DFT results

We ran SCAN on SrGeCl$_6$ in R$\bar{3}$m, #166 and found that its hole conductivity effective mass (directional harmonic mean) is 2.304 m_e.
When HfZrPtSe$_6$ in Cm, #8 is calculated with r²SCAN+rVV10, the hole conductivity effective mass (directional harmonic mean) is 0.487 m_e, the Voigt–Reuss–Hill shear modulus is 20.88 GPa, the E$_{VRH}$ is 52.07 GPa and the Poisson's ratio from the Hill-averaged bulk and shear moduli is 0.247.